First-principles data

r²SCAN + SOC + Boltzmann transport predicts that L12 Ag3In (remark: the same calculation in r2SCAN missed its lab check) has an electron mean free path at 295 K, ρλ/ρ_ph of 15.9 nm and a current-weighted electron MFP at 295 K of 16.8 nm.
PBEsol + Boltzmann transport gives fluorite-type platinum dialuminide (Fm-3m, #225) (remark: the same calculation in r2SCAN missed its lab check) an electron mean free path at 295 K, ρλ/ρ_ph of 12.4 nm and a current-weighted electron MFP at 295 K of 13.8 nm.
PBEsol + Boltzmann transport gives hexagonal Ni3Sn (remark: the same calculation in r2SCAN missed its lab check) an electron mean free path λ along a at 295 K, from the ρλ product and the phonon-limited resistivity of 12.1 nm, a c-axis electron mean free path at 295 K, ρλ/ρ_ph of 11.6 nm, a current-weighted average electronic mean free path in the a direction at 295 K of 13.4 nm and a current-weighted electron mean free path along the c axis at 295 K of 12.9 nm.
r²SCAN + SOC + Boltzmann transport gives Heusler AgAuZn2 (remark: the same calculation in r2SCAN missed its lab check) an electron mean free path at 295 K, ρλ/ρ_ph of 12.2 nm and a current-weighted electron MFP at 295 K of 12.9 nm.
RPBE + Boltzmann transport gives γ-MoNi3 (in the setting with a < b) (remark: the same calculation in r2SCAN missed its lab check) an electron mean free path λ along a at 295 K, from the ρλ product and the phonon-limited resistivity of 4.03 nm, a b-axis electron mean free path at 295 K, ρλ/ρ_ph of 4.58 nm, a c-axis electron mean free path at 295 K, ρλ/ρ_ph of 4.43 nm, a current-weighted average electronic mean free path in the a direction at 295 K of 4.83 nm, a b-axis electron mean free path at 295 K (current-weighted average) of 4.97 nm and a current-weighted electron mean free path along the c axis at 295 K of 5.52 nm.
PBEsol + Boltzmann transport predicts that YAu2Si2 (I4/mmm, #139) (remark: the same calculation in r2SCAN missed its lab check) has an electron mean free path λ along a at 295 K, from the ρλ product and the phonon-limited resistivity of 10.2 nm, a c-axis electron mean free path at 295 K, ρλ/ρ_ph of 9.53 nm, a current-weighted average electronic mean free path in the a direction at 295 K of 10.8 nm and a current-weighted electron mean free path along the c axis at 295 K of 9.98 nm.
PBEsol + Boltzmann transport gives LaOs2Si2 (I4/mmm, #139) (remark: the same calculation in r2SCAN missed its lab check) an electron mean free path λ along a at 295 K, from the ρλ product and the phonon-limited resistivity of 8.10 nm, a c-axis electron mean free path at 295 K, ρλ/ρ_ph of 8.59 nm, a current-weighted average electronic mean free path in the a direction at 295 K of 8.66 nm and a current-weighted electron mean free path along the c axis at 295 K of 9.19 nm.
r²SCAN + Boltzmann transport gives PtPb (P63/mmc) (remark: this method missed its lab check) an electron mean free path λ along a at 295 K, from the ρλ product and the phonon-limited resistivity of 6.38 nm, a c-axis electron mean free path at 295 K, ρλ/ρ_ph of 5.57 nm, a current-weighted average electronic mean free path in the a direction at 295 K of 7.24 nm and a current-weighted electron mean free path along the c axis at 295 K of 6.87 nm.
r²SCAN + Boltzmann transport predicts that A15 Mo3Al (remark: this method missed its lab check) has an electron mean free path at 295 K, ρλ/ρ_ph of 6.77 nm and a current-weighted electron MFP at 295 K of 7.29 nm.
PBEsol + Boltzmann transport gives SrAg2Si2 (I4/mmm) (remark: the same calculation in r2SCAN missed its lab check) an electron mean free path λ along a at 295 K, from the ρλ product and the phonon-limited resistivity of 15.7 nm, a c-axis electron mean free path at 295 K, ρλ/ρ_ph of 17.6 nm, a current-weighted average electronic mean free path in the a direction at 295 K of 16.4 nm and a current-weighted electron mean free path along the c axis at 295 K of 17.7 nm.
PBEsol + Boltzmann transport gives body-centered cubic niobium metal (remark: the mean free path is too short for Boltzmann transport to be reliable) an electron mean free path at 295 K, ρλ/ρ_ph of 2.42 nm and a current-weighted electron MFP at 295 K of 2.82 nm.
r²SCAN + SOC + Boltzmann transport gives dihafnium silicide (I4/mcm, #140) (remark: the same calculation in r2SCAN missed its lab check) an electron mean free path λ along a at 295 K, from the ρλ product and the phonon-limited resistivity of 9.35 nm, a c-axis electron mean free path at 295 K, ρλ/ρ_ph of 8.55 nm, a current-weighted average electronic mean free path in the a direction at 295 K of 10.8 nm and a current-weighted electron mean free path along the c axis at 295 K of 10.1 nm.
r²SCAN + SOC + Boltzmann transport gives Cu3Sn (P6_3/mmc, #194) (remark: the same calculation in r2SCAN missed its lab check) an electron mean free path λ along a at 295 K, from the ρλ product and the phonon-limited resistivity of 12.9 nm, a c-axis electron mean free path at 295 K, ρλ/ρ_ph of 15.3 nm, a current-weighted average electronic mean free path in the a direction at 295 K of 13.5 nm and a current-weighted electron mean free path along the c axis at 295 K of 16.2 nm.
r²SCAN + SOC + Boltzmann transport gives SrCu2Si2 (I4/mmm, #139) (remark: the same calculation in r2SCAN missed its lab check) an electron mean free path λ along a at 295 K, from the ρλ product and the phonon-limited resistivity of 12.0 nm, a c-axis electron mean free path at 295 K, ρλ/ρ_ph of 13.5 nm, a current-weighted average electronic mean free path in the a direction at 295 K of 12.5 nm and a current-weighted electron mean free path along the c axis at 295 K of 13.8 nm.
RPBE + Boltzmann transport gives TiRh3 (Pm-3m, #221) (remark: the same calculation in r2SCAN missed its lab check) an electron mean free path at 295 K, ρλ/ρ_ph of 5.17 nm and a current-weighted electron MFP at 295 K of 6.32 nm.
RPBE + Boltzmann transport predicts that L21 Rh2CuSn (remark: the same calculation in r2SCAN missed its lab check) has an electron mean free path at 295 K, ρλ/ρ_ph of 26.0 nm and a current-weighted electron MFP at 295 K of 31.1 nm.
r²SCAN + Boltzmann transport predicts that ReBe2 (P63/mmc) (remark: this method missed its lab check) has an electron mean free path λ along a at 295 K, from the ρλ product and the phonon-limited resistivity of 6.48 nm, a c-axis electron mean free path at 295 K, ρλ/ρ_ph of 6.33 nm, a current-weighted average electronic mean free path in the a direction at 295 K of 6.90 nm and a current-weighted electron mean free path along the c axis at 295 K of 6.94 nm.
r²SCAN + Boltzmann transport predicts that YNi4Si (Cmmm, #65) (in the setting with a < b) (remark: this method missed its lab check) has an electron mean free path λ along a at 295 K, from the ρλ product and the phonon-limited resistivity of 7.81 nm, a b-axis electron mean free path at 295 K, ρλ/ρ_ph of 8.10 nm, a c-axis electron mean free path at 295 K, ρλ/ρ_ph of 6.98 nm, a current-weighted average electronic mean free path in the a direction at 295 K of 8.74 nm, a b-axis electron mean free path at 295 K (current-weighted average) of 9.28 nm and a current-weighted electron mean free path along the c axis at 295 K of 7.88 nm.
PBEsol + Boltzmann transport gives CsCl-type ScAl (remark: the same calculation in r2SCAN missed its lab check) an electron mean free path at 295 K, ρλ/ρ_ph of 13.0 nm and a current-weighted electron MFP at 295 K of 13.3 nm.
PBEsol + Boltzmann transport gives tetragonal tin monophosphide (remark: the same calculation in r2SCAN missed its lab check) an electron mean free path λ along a at 295 K, from the ρλ product and the phonon-limited resistivity of 16.2 nm, a c-axis electron mean free path at 295 K, ρλ/ρ_ph of 15.2 nm, a current-weighted average electronic mean free path in the a direction at 295 K of 16.7 nm and a current-weighted electron mean free path along the c axis at 295 K of 15.7 nm.
PBEsol + Boltzmann transport gives BaAg5 (P6/mmm, #191) (remark: the same calculation in r2SCAN missed its lab check) an electron mean free path λ along a at 295 K, from the ρλ product and the phonon-limited resistivity of 5.39 nm, a c-axis electron mean free path at 295 K, ρλ/ρ_ph of 7.48 nm, a current-weighted average electronic mean free path in the a direction at 295 K of 7.03 nm and a current-weighted electron mean free path along the c axis at 295 K of 8.25 nm.
r²SCAN + Boltzmann transport gives η2-CuAl (C2/m) (remark: this method missed its lab check) a λ_xx (ρλ/ρ_ph) at 295 K, along a of 25.7 nm, a λ_yy at 295 K from ρλ divided by the phonon-limited resistivity, along b of 27.6 nm, a zz electron mean free path at 295 K, as ρλ over the phonon-limited resistivity of 24.9 nm, a current-weighted mean free path λ_xx at 295 K (along a) of 27.6 nm, a current-weighted electron mean free path at 295 K, yy, along b of 28.4 nm and a current-weighted electron mean free path at 295 K, zz of 26.7 nm.
r²SCAN + Boltzmann transport gives B20 PtAl (P2_13, #198) (remark: this method missed its lab check) an electron mean free path at 295 K, ρλ/ρ_ph of 16.5 nm and a current-weighted electron MFP at 295 K of 19.2 nm.
r²SCAN + Boltzmann transport predicts that fluorite-type AuIn2 (remark: this method missed its lab check) has an electron mean free path at 295 K, ρλ/ρ_ph of 14.4 nm and a current-weighted electron MFP at 295 K of 15.6 nm.